Simulation summary

MgTi2O4 (I41/amd), Cd substituting for Ti, 1 in 8 by PBEsol+DMFT → largest lasting moment of a d shell in the paramagnet 0.888 μB, largest instantaneous moment of a d shell 1.423 μB
Mn5Si3-type Zr$_5$Si$_3$ (P6$_3$/mcm, No. 193), copper substituting for silicon (CuSi), 1 in every 12 substituted by OFR2 → density of states within about 0.4 eV of the Fermi level 0.596 states/eV per atom
orthorhombic NbReS$_2$Te$_2$ (Imm2, No. 44) by DFT (PBEsol) → lattice constant a 6.983 Å, lattice constant b 7.440 Å, lattice constant c 10.28 Å, density 7.444 g/cm³, mean distance to the nearest neighbour 2.493 Å, shortest distance between two atoms 2.351 Å
orthorhombic Hf$_3$NbCN$_2$(010) slab (Imm2, No. 44), thickness t = 4.5 Å by vdW-DF-cx → work function 2.83 eV
hexagonal Ca$_2$TiIr$_3$ (P6$_3$/mmc, No. 194), neutral calcium-on-iridium antisite defect (CaIr), 36 atoms per supercell by r2SCAN meta-GGA → density of states within about 0.4 eV of the Fermi level 0.597 states/eV per atom
monoclinic TlZnCl$_3$ (C2/m, No. 12) by r²SCAN+SOC (remark: doubtful: it includes the strain energy of another functional's geometry) → formation energy -1.28 eV per atom
Ga7P6Sb (R3m), neutral P vacancy (site 6 of 6), 42-atom cell, from the pure elements by SOGGA11 (remark: doubtful: it includes the strain energy of another functional's geometry) → formation energy 2.29 eV
La2Pd5Ge2 (P4/mmm), neutral Pd-on-Ge antisite, 36-atom cell by r2SCAN meta-GGA → mean outward shift of the defect site's first shell of neighbours 0.001 Å, largest shift of a host atom 0.432 Å
orthorhombic gallium monoxide(110) slab (Imm2, No. 44), thickness t = 5.8 Å by DFT (PBEsol) → theoretical band gap 0.00 eV
monoclinic LaTl$_5$Te$_4$ (C2/m, No. 12) by DFT-LDA → theoretical band gap 0.89 eV
rhombohedral Ca$_2$IrRh$_3$ (R$\bar{3}$m, No. 166) by DFT (PBEsol) → density of states within about 0.4 eV of the Fermi level 1.057 states/eV per atom
monoclinic InBiSe$_2$ (Cm, No. 8) by r2SCAN meta-GGA → shear modulus (Hill average) 11.53 GPa, Young's modulus (Hill average) 29.76 GPa, Poisson's ratio (Hill average) 0.291, longitudinal speed of sound in a polycrystal 2.433 km/s, transverse speed of sound in a polycrystal 1.322 km/s, elastic Debye temperature 140.8 K
Sc3P2 (Pnma), (010) surface, 7.5 Å film by SevenNet-0 (machine-learned potential) → surface energy 1.26 J/m²
orthorhombic Pd$_7$PtSn (Fmm2, No. 42) by DFT (PBEsol) → formation energy -0.25 eV per atom
tetragonal TaMn$_5$Al$_4$(101) slab (P4/mmm, No. 123), thickness t = 11.7 Å by r2SCAN meta-GGA → work function 4.06 eV
monoclinic Ti$_6$N (C2/m, No. 12) by TM → density of states within about 0.4 eV of the Fermi level 0.912 states/eV per atom